DFT results

With optB86b-vdW, we obtain for TaTi2NbO8 (space group Pmmm) (remark: doubtful: it includes the strain energy of another functional's geometry) a mixing energy relative to TaNb3O8 and TaTi3O8 in the Pmmm structure of -10.61 meV per atom.